{"formula": "the reaction Mo(NH)F* → MoNF* + H* on Mo/N-terminated β-Mo2N(001)", "xc": "rev-vdW-DF2", "remark": "this method puts whole depositions too far uphill", "surface reaction energy ΔE, each adsorbate in its own cell [eV]": 0.14}
{"formula": "CH3 overlayer on C54 TiSi2(131) (mixed Si/Ti termination, a < b < c)", "case": "slab area 1.11 × 10⁻¹⁴ cm² per cell", "xc": "r2SCAN+rVV10//rev-vdW-DF2", "remark": "not checked against measurements; the surface itself rearranges", "coverage-averaged adsorption energy at 10.0/nm², per adsorbate, negative when stable [eV]": -1.83, "coverage-averaged adsorption energy at 10.9/nm², per adsorbate, negative when stable [eV]": -1.68}
{"formula": "5L-WSe2 in the AbA BcB AbA BaB AcA configuration", "case": "stacking notation starts at the bottom, capitals mark anions", "xc": "rev-vdW-DF2", "remark": "not checked against measurements", "theoretical bandgap [eV]": 1.05}
{"formula": "H-terminated Si(100)-(2×1), one H per dimer atom", "case": "etch step F2(g) → F (on a further Si and a further Si) + F (on the site's own Si), with the surface's Si-Si parted (the first reaction of F2 near the Si-Si dimer bond of (*Ge)(*Si)(*SiH)SiH; Ge in place of one of the site's Si neighbours), periodic surface cell, 1.18 nm² in area", "xc": "r2SCAN+rVV10", "change in zero-point energy on adsorption, before reaction [eV]": -0.02, "difference in zero-point vibrational energy between the product and the separated reactants [eV]": 0.05}
{"formula": "BHI* → BH* + I* on Mo(321)", "xc": "rev-vdW-DF2", "remark": "not checked against measurements", "surface reaction energy ΔE, each adsorbate in its own cell [eV]": -1.57}
{"formula": "a free-standing (001) film of 8 cation layers cut from polar orthorhombic (Pca21) ZrO2", "case": "polar axis c, with 2 H2O taken up on each face per 27 Å² cell, faces named by its polarization as cut", "xc": "r2SCAN on r2SCAN+rVV10 geometries", "remark": "not checked against measurements; the film left that phase as it relaxed, and what it became depends on the search", "slab energy in excess of the bulk crystal and free H2O at 0 K, divided by the total area of both surfaces [J/m2]": -0.165, "energy with respect to the bulk monoclinic (P21/c) phase and isolated H2O at 0 K [meV per cation]": 15.6}
{"formula": "a free-standing (010) film of 6 cation layers cut from monoclinic (P21/c) HfO2", "case": "with 1 H2O taken up on each face per 26 Å² cell", "xc": "LDA on r2SCAN+rVV10 geometries", "remark": "the same calculation in r2SCAN+rVV10 missed its lab check", "specific surface energy (mean of both faces, relative to the crystal and free H2O at 0 K) [J/m2]": 0.60, "total-energy change on adsorption per H2O added to the pristine slab (negative if stabilizing) [eV]": -1.867}
{"formula": "free-standing monolayer PdSe2 (pentagonal)", "xc": "r2SCAN+rVV10", "remark": "such values missed their lab check", "EV relative to E_vac [eV]": -5.61}
{"formula": "wurtzite GaN with Be on 12.5% of the cation sites and compensating vacancies on 4.17% of the N sites", "case": "fully relaxed Ga42Be6N46 supercell, one special quasi-random structure", "xc": "DFT-r2SCAN", "remark": "the same calculation in HSE06 missed its lab check", "theoretical bandgap (counting any defect levels) [eV]": 1.56}
{"formula": "gas-phase dissociative ionization e⁻ + Rh(iPr-amd)(CO) → Rh(CO)⁺ + iPr-amd + 2 e⁻", "case": "iPr-amd: N,N'-diisopropylacetamidinato", "xc": "ωB97M-V//ωB97X-D3(BJ)", "remark": "not checked against measurements", "thermodynamic threshold energy at 0 K [eV]": 10.82}
{"formula": "scission of SiCl2F* into SiClF* and Cl* on the (011) face of IrSi terminated by Si (axes b < a < c)", "xc": "RPBE//rev-vdW-DF2", "reaction barrier measured from the adsorbed reactant [eV]": 0.04}
{"formula": "D022 HfGa3", "xc": "DFT-PBEsol", "remark": "not checked against measurements", "ρ₀λ product along a (constant mean free path approximation) [×10⁻¹⁶ Ω m²]": 14.3, "(ρ₀λ)_c, constant mean free path [×10⁻¹⁶ Ω m²]": 16.1, "ρλ averaged over directions at constant λ [×10⁻¹⁶ Ω m²]": 14.9}
{"formula": "charge-compensated Ba-doped tetragonal ZrO2 (P42/nmc) with Ba on 3.12% of cation sites and vacancies on 1.56% of O sites", "case": "epitaxially strained to the (001) plane of the polar phase at 0% biaxial strain, in its own lowest-energy orientation, single Zr31BaO63 SQS", "xc": "DFT-PBEsol", "remark": "not checked against measurements; the tetragonal cell is distorted, and is tetragonal only on average; the atoms moved further after the cell was relaxed, which leaves some stress", "direction-averaged optical permittivity": 5.47}
{"formula": "c-In2O3", "case": "Mg_{In} center, charge -1, on the In site with 6 O at 2.18 Å, atom: O with 3 In at 2.11 to 2.20 Å and 1 Mg at 2.15 Å, 2.1 Å from the defect", "xc": "HSE06 ΔSCF on r2SCAN geometries", "remark": "such values missed their lab check", "O 1s binding energy shift with respect to the pristine bulk [eV]": -0.72}
{"formula": "a-In–Ga–Zn–O with cation ratio In:Ga:Zn = 1:1:2", "case": "Zn atom (bonded to 4 O; 2.33 Å from the defect) at interstitial H (charge -1; as H on metal; nearest metals Ga at 1.6 Å, Zn at 1.9 Å, Zn at 2.3 Å, In at 3.0 Å and Zn at 3.2 Å)", "xc": "DFT-r2SCAN", "remark": "such values missed their lab check; a learned potential made the glass; usually not the lowest form at this charge; includes a lasting rearrangement of the glass", "electric quadrupole interaction constant C_Q(⁶⁷Zn) [MHz]": 27.6, "quadrupole asymmetry parameter η": 0.19}
{"formula": "tetragonal (P42/nmc) Hf0.5Zr0.5O2 co-doped with La on 6.25% and Y on 6.25% of the cation sites, with compensating vacancies on 3.12% of the O sites", "case": "fully relaxed Hf14Zr14La2Y2O62 supercell, one special quasi-random structure", "xc": "r2SCAN+rVV10", "effective coordination of Y atoms": 7.6, "average bond length of Y [angstrom]": 2.327, "effective coordination of O atoms": 3.4, "average bond length of O [angstrom]": 2.168}
{"formula": "the fcc Ir(111) / about 20 Å of melt-quenched TaN / fcc Ir(111) junction", "case": "mean of 3 small samples, listed from the bottom up, close-packed rows parallel, the two leads aligned", "xc": "r2SCAN + Landauer transport", "remark": "this method missed its lab check on sharp joins of pure metals; a learned potential made the glass", "specific resistance [fΩ m²]": 8.34}
{"formula": "a-In–Ga–Zn–O with cation ratio In:Ga:Zn = 1:3:6", "case": "O atom (bonded to 1 Ga and 3 Zn; 3.95 Å from the defect) at interstitial H (charge +1; as a hydroxyl; nearest metals Zn at 2.5 Å, Zn at 2.7 Å, In at 2.7 Å, Zn at 2.7 Å and Ga at 2.8 Å)", "xc": "DFT-r2SCAN", "remark": "not checked against measurements; a learned potential made the glass; includes a lasting rearrangement of the glass; without the cell's charged background, about 0.2 eV higher per unit of positive charge; with the core hole its sign may differ", "O 1s BE shift (initial state only) vs. mean O BE of the defect-free film [eV]": -0.20, "initial-state ΔBE(O 1s) vs. the same atom without the defect [eV]": -0.10}
{"formula": "β-Si3N4 (0001) surface without adsorbates", "case": "surface N atom (bonded to 2 Si, and to Ga of the adsorbate; 0.4 Å below the adsorbate-free surface's top heavy atom; one of 3 alike) beside reacted GaMe3 (split into Ga (on N) and 3 × CH3 (on Si)), at a coverage of 0.67/nm²", "xc": "r2SCAN ΔSCF on r2SCAN+rVV10 geometries", "remark": "its lab check passed, but had no case like this; the surface is metastable, as it has a lower form; other products may be lower", "EB(N 1s) (adsorbate-free surface E_vac = 0, calibrated to one experimental line) [eV]": 402.60, "N 1s CLS relative to the substrate component [eV]": -0.03, "N 1s core-level shift excluding final-state screening, relative to the same line of the substrate [eV]": 0.21, "final-state contribution to the N 1s core-level shift relative to the substrate peak [eV]": -0.24}
{"formula": "anion dissociation (TaBr2⁻ → TaBr + Br⁻, gas phase)", "xc": "ωB97M-V//ωB97X-D3(BJ)", "remark": "not checked against measurements; includes a large, rough spin-orbit shift; a ground state's spin is unsure", "dissociation energy (T = 0 K) [eV]": 2.85}
{"formula": "monoclinic InGaZnO4", "sg": "P2/m", "case": "(F_{i} + F_{i}) complex, Ga and Zn ordered in rows, charge -1, spin 1/2, about Cs symmetry, nucleus: F with 1 Ga at 1.89 Å and 1 Zn at 1.99 Å, part of the defect, 2.61 Å from the atom with the most spin, mean of 2 alike", "xc": "PBEsol on HSE06 geometries", "remark": "this charge is never the stable one", "Voronoi atomic spin population ρ [electrons]": 0.005}
{"formula": "the aqueous equilibrium [Cu(NH3)3]⁺ + NH3 ⇌ [Cu(NH3)4]⁺", "xc": "DLPNO-CCSD(T)/CBS//B3LYP-D4 plus ωB97M-V/SMD solvation with no outer waters", "remark": "the same calculation in ωB97M-V/SMD missed its lab check; the method's mean absolute error on like measurements is 9.5 log units", "log₁₀ K_bind (25 °C)": -3.0}
{"formula": "atomic H adsorbed on Si-terminated ZrSi2(021) (axes c < a < b)", "xc": "rev-vdW-DF2", "remark": "this method missed its lab check", "formation energy E_f with respect to gaseous H2 [eV]": -0.56}
{"formula": "reaction SiFCl2Br(g) → SiFClBr(g) + Cl(g)", "xc": "B2GP-PLYP-D3(BJ)//ωB97X-D3(BJ)", "remark": "not checked against measurements", "BDE(0 K) [eV]": 4.66}
{"formula": "fluorinated α-Al2O3(0001) [15.3 bridging F nm⁻², 0.7 O nm⁻² → 2 F each]", "case": "reaction O(surface) + F2(g) → 2 F(surface) + 1/2 O2(g), periodic surface cell, 1.37 nm² in area", "xc": "HSE06//r2SCAN+rVV10", "remark": "not checked against measurements; a rebuilt layer, which a real surface needn't reach", "average reaction energy from zero to this coverage [eV]": -3.23}
{"formula": "third transition state in the aqueous cleavage of the Si-N bond of Si(OH)3-NHSi(CH3)3 (a cluster model of SiCN) by F⁻", "case": "3 further explicit waters, etchant at 1 mol/L, associative path; at this point: H transfer", "xc": "B3LYP-D4/C-PCM", "Si(central)–N(leaving) bond length [angstrom]": 2.015, "imaginary frequency (absolute value) [cm⁻¹]": 772}
{"formula": "gaseous Mo(O)Me", "case": "name: methyloxomolybdenum", "xc": "binary-encounter-Bethe (BEB) theory on Hartree-Fock orbitals with an ωB97M-V threshold", "remark": "not checked against measurements; Hartree-Fock's electronic state may differ from DFT's", "peak value of the total electron ionisation cross-section Q_ion [Å²]": 9.12, "position of the maximum in the electron ionisation cross-section [eV]": 77}
{"formula": "gaseous Hf(OiPr)2⁻", "case": "doublet, anion of: diisopropoxohafnium", "xc": "ωB97X-D3(BJ)", "Hf–O interatomic distance (central atom to ligand) [angstrom]": 1.983, "θ_O-Hf-O [°]": 178}
{"formula": "bare W(110)", "case": "reaction HfCp(NMe2)3 → C11H22HfN3* + H* (by C-H scission; HfCp(NMe2)3 = (cyclopentadienyl)tris(dimethylamido)hafnium) at a full inhibitor layer of trimethoxy(phenyl)silane (bound by SiPh(OMe)3 → SiC9H13O3* + ½ H2; 1.3 per nm²), 1.48 nm² cell, gas at 10 Pa", "xc": "transition-state theory on r2SCAN+rVV10", "remark": "not checked against measurements; with estimated vibrations", "Arrhenius activation energy at 250 °C, relative to the adsorbed state [eV]": 0.65, "log₁₀ of the Arrhenius prefactor for the surface reaction starting from the adsorbed state, in s⁻¹, at 250 °C": 8.2, "log10 k_fwd (k_fwd in s⁻¹, adsorbed reactant) at 250 °C": 2.0, "log10 of the fraction of impinging molecules that react at 250 °C": -6.9}
{"formula": "the aqueous oxidation of the In-As bond of InCl2(H2O)-AsH2 (a cluster model of InAs) by H2O2", "case": "3 further explicit waters, etchant at 1 mol/L, multistep oxidation", "xc": "r2SCAN-D4/SMD//B3LYP-D4", "remark": "this method missed its lab check; no saddle was found, so a constrained structure stands in for it; includes the metal's uptake of water; the metal may hold too few waters", "relative free energy of TS2 at 25 °C (In-As cleavage, separated reactants taken as zero) [kJ mol⁻¹]": -241.8}
{"formula": "the reaction COH* → OH* + C* on N-terminated ε-TaN(10-11)", "xc": "rev-vdW-DF2", "remark": "this method missed its lab check", "reaction barrier measured from the adsorbed reactant [eV]": 0.72}
{"formula": "unsupported 6-cation-layer Hf0.5Zr0.5O2 (101) slab cleaved from the tetragonal P42/nmc phase", "case": "indexed with a = 3.6 Å, b = 3.6 Å, c = 5.2 Å, alternating Hf/Zr layers, coverage of 2 H2O per 45 Å² surface cell on each side", "xc": "PBEsol on r2SCAN+rVV10 geometries", "remark": "the same calculation in r2SCAN+rVV10 missed its lab check", "specific surface energy (mean of both faces, relative to the crystal and free H2O at 0 K) [J/m2]": 0.28, "total-energy change on adsorption per H2O added to the pristine slab (negative if stabilizing) [eV]": -1.321}